formula  space group  method  result
ordered MoS1.75Se0.25  #8  PET-MAD-S 1.6+D3(BJ) (machine-learned potential)  Hill shear modulus 38.64 GPa; E_Hill 93.02 GPa; ν_VRH 0.204
LaAc3  #221  PET-OMat-S (machine-learned potential)  Hill shear modulus 8.32 GPa; E_Hill 22.30 GPa; ω_max(Γ) of the simulation cell 73.35 cm^-1; enthalpy of mixing ΔH_mix with respect to pure Fm-3m actinium and Fm-3m lanthanum 9.149 meV atom⁻¹; ν_VRH 0.340; longitudinal sound speed in the polycrystalline material 2.080 km/s